{"compound": "W2Ta2CN3 (100)", "space_group": "Imm2, orthorhombic", "system": "slab thickness = 7.3 Å", "method": "PET-OMat-S (machine-learned potential)", "specific surface energy [J/m²]": 2.57}